DFT results

[PBE0-D3(BJ) on r²SCAN+rVV10 geometries] amorphous Y2Si2O7, reaction Si-O + HF → Si-F + H-O of one molecule with one Si-O bond, at one 1.61 Å bond picked for a low transition state, with the attacked Si bonded to 4 O, and the leaving O to 1 Si and 2 Y at angles of 88° and 141° to the bond (remark: the same calculation in r2SCAN+rVV10 missed its lab check on reaction energies; a learned potential made the glass; other bonds change too; the search is unsure in glasses with a metal; the molecule splits at another bond first; the attacked bond doesn't fully break): reaction energy (from the free gas and the empty glass, negative if favourable) = -0.33 eV
[HSE06 ΔSCF on r²SCAN geometries] aluminium nitride, complex formed by a hydrogen interstitial defect and a beryllium substitutional on aluminum, charge 0, atom: Be with 3 N at 1.72 Å and 3 Al at 2.59 Å, part of the defect (remark: such values missed their lab check, which had only other elements): core-level Be 1s binding-energy shift (relative to Be on Al's site at charge -1) = 0.87 eV
[optB88-vdW//rev-vdW-DF2] loss of SiH3 from adsorbed Si3H8, giving SiH3SiH2* and SiH3*, on Si-terminated NiSi2(111) already carrying 1.7 PF3 per nm², slab area 1.15 × 10⁻¹⁴ cm² per cell (remark: the same calculation in rev-vdW-DF2 missed its lab check on clean surfaces' barriers; only an estimate, as no saddle converged): activation barrier from the adsorbed reactant = 0.94 eV, energy of the transition state less that on the clean surface, both relative to the gas = -0.13 eV
[DFT-HSE06] interstitial oxygen near the interface between amorphous HfO2 and the underlying amorphous InGaZn4O7, d = 0.1 Å from interface 2 into the a-InGaZn4O7, bonded to 2 O (charge +2), bonded to 1 Ga, 1 Hf and 1 Zn (charge -2) (remark: one site in one model): net spin moment (charge state 0) = 0.00 μB, length of the O atom's shortest bond, to O (charge state 0) = 1.451 Å, intrinsic atomic orbital (IAO) charge of the O atom (charge state 0) = -0.56 e